Calculated properties

r²SCAN+rVV10 predicts that a single Cd atom on free-standing graphene with a 3-atom vacancy cluster (trivacancy) (adsorbed state, 69-atom supercell of the sheet) has a vacuum level on the atom's side minus Fermi level of 3.92 eV. r²SCAN+rVV10 gives initially bare TiN(100), after replacing 1.4 N per nm² by 2 O each (0.71 nm² cell) (remark: a rebuilt layer, which a real surface needn't reach) an E$_{vac}$ − E$_F$ of 4.08 eV and a change in surface work function compared with the surface before modification of 1.28 eV. r²SCAN+rVV10 gives pseudomorphic Ta/V(100) (3 monolayers) (remark: the slab's magnetism may be an artefact) a work function, φ of 4.67 eV, a shortest bond from the contact layer to a substrate V atom of 2.71 angstrom, a net atomic charge from Bader analysis, per first-layer atom of -0.14 e, an abs(μ$_{spin}$) per atom (Hirshfeld, top layer) of 0.00 Bohr magnetons and a d-band center of the topmost atomic layer (E$_F$ = 0) of 0.82 eV. RPBE on rescaled r²SCAN geometries gives an isolated 1.23 nm thick (111) slab of CoSi$_2$ [Fm$\bar{3}$m] (12-atomic-layer slab, Si-terminated on both sides, unrelaxed spacing of 0.77 Å to the subsurface Co layer, ordered Cl adlayer of 8.2 atoms/nm² on the top surface) (remark: this method missed its lab check on elements' work functions) an average work function of the top and bottom surfaces of 5.31 eV. RPBE//r²SCAN+rVV10 gives Cl/Mo(100) with 1.3 Cl atoms nm⁻² adsorbed on the originally clean surface (0.79 nm² slab cell) (remark: a rebuilt layer, which a real surface needn't reach; r2SCAN+rVV10 missed its lab check on level shifts; r2SCAN+rVV10's magnetism here may be an artefact) an E$_{vac}$ − E$_F$ of 4.14 eV and a change in surface work function compared with the surface before modification of 0.23 eV. PBEsol on rescaled r²SCAN geometries gives a free-standing 1.38 nm thick (111) film of Al [Fm-3m] (6 atomic layers) (remark: this method missed its lab check on elements' work functions) an electron work function of 4.10 eV. RPBE on rescaled r²SCAN geometries predicts that a free-standing wire, 0.44 nm across and running along [110], of Rh [Fm$\bar{3}$m] (3 atoms in one repeat length) (remark: this method missed its lab check on elements' work functions; the relaxation wasn't fully converged) has an electron work function of 4.21 eV. DFT-PBEsol gives an isolated 3.99 nm thick (110) slab of CoAl [Pm$\bar{3}$m] (20 monolayers) (remark: this method missed its lab check on elements' work functions) an electron work function of 4.95 eV. rev-vdW-DF2 predicts that an adlayer of CHC on Si-terminated IrSi(011) (axes b < a < c) (slab cell with a surface area of 1.57 nm²) (remark: the surface itself rearranges) has a φ (coverage 5.1 nm⁻²) of 4.13 eV, a mean Bader partial charge summed over each adsorbate, at 5.1 adsorbates per square nanometer of -1.08 e, a φ (coverage 7.6 nm⁻²) of 3.85 eV, a mean Bader partial charge summed over each adsorbate, at 7.6 adsorbates per square nanometer of -0.86 e, a φ (coverage 12.1 nm⁻²) of 3.72 eV and a mean Bader partial charge summed over each adsorbate, at 12.1 adsorbates per square nanometer of -0.97 e. PBEsol on rescaled r²SCAN geometries gives a free-standing 0.61 nm thick (100) film of Al3Sc [Pm-3m] (3 atomic layers, both faces Al-terminated, with 6 N atoms/nm² adsorbed in an ordered layer on the top face) (remark: this method missed its lab check on elements' work functions) an average work function of the top and bottom surfaces of 4.34 eV. rev-vdW-DF2 predicts that an adlayer of MoCp on Si-terminated Mo3Si(110) (2.03 nm² cell) (remark: lies above a mixture of thinner and denser layers in rev-vdW-DF2) has a φ (coverage 2.5 nm⁻²) of 3.86 eV and a mean Bader partial charge summed over each adsorbate, at 2.5 adsorbates per square nanometer of 0.18 e. RPBE//r²SCAN+rVV10 gives Cl/W(110) with 1.2 Cl atoms nm⁻² adsorbed on the originally clean surface (0.85 nm² slab cell) (remark: r2SCAN+rVV10 missed its lab check on level shifts) an E$_{vac}$ − E$_F$ of 4.49 eV and a change in surface work function compared with the surface before modification of -0.15 eV. DFT-r2SCAN gives a free-standing wire, 0.87 nm across and running along [0001], of TaN [P$\bar{6}$m2] (Ta$_8$N$_8$ per period, 16 atoms in total) (remark: this method missed its lab check on elements' work functions; magnetic here, unlike the bulk, perhaps spuriously) an electron work function of 4.26 eV. rev-vdW-DF2 gives an adlayer of Cp on Si-terminated MnP-type RhSi(011) (axes b < a < c) (slab cell with a surface area of 1.58 nm²) a φ (coverage 0.6 nm⁻²) of 4.55 eV, a mean Bader partial charge summed over each adsorbate, at 0.6 adsorbates per square nanometer of -0.48 e, a φ (coverage 1.3 nm⁻²) of 4.40 eV, a mean Bader partial charge summed over each adsorbate, at 1.3 adsorbates per square nanometer of -0.84 e, a φ (coverage 1.9 nm⁻²) of 4.29 eV and a mean Bader partial charge summed over each adsorbate, at 1.9 adsorbates per square nanometer of -0.97 e. r²SCAN+rVV10 gives initially bare NiAl(110), after adsorbing 13.0 Br per nm² (0.92 nm² cell) (remark: a rebuilt layer, which a real surface needn't reach; this method missed its lab check on level shifts) an E$_{vac}$ − E$_F$ of 6.13 eV and a change in surface work function compared with the surface before modification of 1.26 eV. r²SCAN+rVV10 predicts that H/Cu(111) with 13.7 H atoms nm⁻² adsorbed on the originally clean surface (0.66 nm² slab cell) (remark: this method missed its lab check on level shifts) has an E$_{vac}$ − E$_F$ of 4.97 eV and a change in surface work function compared with the surface before modification of 0.02 eV.